Simulation summary

Mo(HI)(NH)I2 on β-Mo2N(001) with both Mo and N atoms in the terminating layer
functional: rev-vdW-DF2
remark: a bond is so stretched that an adsorbate may be little more than its pieces; the program warned about an electronic state; some starts fell apart, so it may be short-lived
shortest bond from adsorbate Mo to surface N: 2.02 Å
shortest bond from adsorbate Mo to surface Mo: 2.62 Å
shortest bond from adsorbate I to surface Mo: 2.88 Å
shortest bond from adsorbate N to surface Mo: 2.13 Å
longest Mo-I bond length within the adsorbate: 2.96 Å
I-H bond length within the adsorbate: 1.68 Å